DFT results

triclinic Y<sub>2</sub>FeS<sub>5</sub> (P-1) was studied in HSE06+D3, where its calculated band gap equals 0.51 eV.
Within r2SCAN, orthorhombic VCrGe<sub>2</sub> (Cmmm) is found to have an E<sub>form</sub> of -0.09 eV/atom.
Within r2SCAN, orthorhombic LiCa<sub>3</sub>Ni<sub>2</sub>N<sub>3</sub> (Cccm) is found to have a density of 3.54 g/cm3 and a cohesion energy of 4.26 eV/atom.
Within r2SCAN, the (112) surface of Ti2MoFe4Sn (P4/mmm) is found to have a specific surface energy of 2.03 J/m².
rhombohedral In(NO<sub>2</sub>)<sub>3</sub> (R-3) was studied in HSE06, where its calculated band gap equals 3.76 eV.
FeRhO2(SO4) (P1) was studied in r2SCAN+U+rVV10, where its calculated band gap equals 1.48 eV.
Mg4GeSiO8 (F-43m) was studied in r2SCAN, where its G equals 117 GPa and its E-modulus equals 290 GPa.
tetragonal Ba<sub>2</sub>As (I4<sub>1</sub>/amd) was studied in r2SCAN, where its density equals 3.79 g/cm3, its cohesion energy equals 3.38 eV/atom and its density of states at the Fermi level equals 0.302 per eV per atom.
Within r2SCAN+rVV10, rhombohedral BiSc<sub>3</sub>O<sub>6</sub> (R-3) is found to have an E<sub>form</sub> of -3.20 eV/atom.
orthorhombic VPO<sub>5</sub> (Pmmn) (non-spin-polarized) was studied in r2SCAN, where its calculated band gap equals 1.91 eV.
orthorhombic SrGa<sub>2</sub>Sn<sub>3</sub> (Pmc2<sub>1</sub>) was studied in r2SCAN, where its E<sub>form</sub> equals -0.37 eV/atom.
triclinic LiReO<sub>4</sub> (P1) was studied in r2SCAN, where its magnetic moment per atom equals 0.00 μ_B/atom.